DFT results

Li4Bi2NbSbO12 (space group Imm2, no. 44) by DFT-PBE -> average distance from Sb to its 5 nearest neighbors 1.990 angstrom